Calculated properties

r2SCAN+U run on Li2RuWO6 in R3 finished: magnetization M = 0.2 Bohr magnetons per atom
r2SCAN+rVV10 run on MgFe₃Cu₂Al₄ in P4/mmm, #123 finished: magnetization M = 0.0 Bohr magnetons per atom
DFT-r2SCAN run on BaCu₄N₂ in Cmmm, #65 finished: magnetization M = 0.0 Bohr magnetons per atom
rev-vdW-DF2 run on Tb₂OI₂ in R3̄m, #166 (remark: 4f moments left out) finished: magnetization M = 0.0 Bohr magnetons per atom
DFT-r2SCAN run on Sr₄CaTi₄VN₁₀ in P2₁/m, #11 finished: magnetization M = 0.0 Bohr magnetons per atom
r2SCAN+rVV10 run on Bi₃GaTe₆ in R3̄m, #166 finished: magnetization M = 0.0 Bohr magnetons per atom
r2SCANh run on CsGaTe₂ in C2/c, #15 finished: magnetization M = 0.0 Bohr magnetons per atom
r2SCAN+rVV10 run on ThSi in Fm-3m finished: magnetization M = 0.0 Bohr magnetons per atom
DFT-r2SCAN run on TaCo₆Ni in P4/mmm, #123 finished: magnetization M = 1.1 Bohr magnetons per atom
DFT-r2SCAN run on Y₇Ge in Fm3̄m, #225 finished: magnetization M = 0.1 Bohr magnetons per atom
DFT-r2SCAN run on Ca3(O3)(SeO3)3 in P1 finished: magnetization M = 0.0 Bohr magnetons per atom
r2SCAN+rVV10 run on AgMn2AlTe4 in C2 finished: magnetization M = 0.0 Bohr magnetons per atom
r2SCAN+rVV10 run on La₅Th₈PuAm in P3m1, #156 (remark: the magnetic order is undecided) finished: magnetization M = 0.0 Bohr magnetons per atom
DFT-r2SCAN run on LuFe₂SiC in Cmcm, #63 finished: magnetization M = 0.0 Bohr magnetons per atom
DFT-r2SCAN run on L12 Ni₃Ge finished: magnetization M = 0.0 Bohr magnetons per atom
r2SCAN+rVV10 run on La₂VTe₅ in P1, #1 (remark: the magnetic order is undecided) finished: magnetization M = 0.2 Bohr magnetons per atom
DFT-r2SCAN run on Tl₂Cu₄Co₂S₅ in I4/mmm, #139 finished: magnetization M = 0.0 Bohr magnetons per atom
DFT-r2SCAN run on CaLuCo₂C₂ in P4̄m2, #115 finished: magnetization M = 0.0 Bohr magnetons per atom
DFT-r2SCAN run on LiZr₂S₃ in P3₁, #144 finished: magnetization M = 0.0 Bohr magnetons per atom
DFT-r2SCAN run on Nb₅Ru₄B in P2₁/m, #11 finished: magnetization M = 0.0 Bohr magnetons per atom
r2SCAN+rVV10 run on WSb₂F in P1, #1 finished: magnetization M = 0.0 Bohr magnetons per atom
r2SCAN+rVV10 run on NiTe₂ in Pa3̄, #205 finished: magnetization M = 0.0 Bohr magnetons per atom
r2SCAN+U run on CuMgSnVO₆ in P2₁/c, #14 finished: magnetization M = 0.0 Bohr magnetons per atom
DFT-r2SCAN run on Ba₃Ru₂P₄ in Pnma, #62 finished: magnetization M = 0.0 Bohr magnetons per atom